HISS+SOC predicts that Hf₄S₃Te₅ (#8) (remark: doubtful: so small a gap may close between the k-points) has a calculated VBM–CBM gap of 0.06 eV.
r2SCAN predicts that FeGa2 (P4/mmm) (remark: not the ground state; doubtful) has a volume of 14.7 Å^3/atom.
r2SCAN gives S₄Zr₅ (#87) (at 10 GPa) a volume of 18.8 Å^3/atom.
TASK predicts that LiCoCl3 (Cmc21) (spins alternating (001) planes) has a highest spin moment of any atom of 2.568 Bohr magnetons.
HSE06 predicts that Ag₂Hg₇ (#162) has a calculated VBM–CBM gap of 0.00 eV.
r²SCAN+rVV10 predicts that C₂CrMo₂N₄Nb₃ (#8) has an electronic density of states near the Fermi level (within about 0.4 eV) of 0.356 states/eV per atom.
GW (G₀W₀@r²SCAN) predicts that Ba₃O₉W₂ (#166) has a calculated smallest valence-to-conduction band gap at the same k-point of 4.405 eV.
HSE06 predicts that Ag₂V₃ (#139) has a volume of 15.0 Å^3/atom.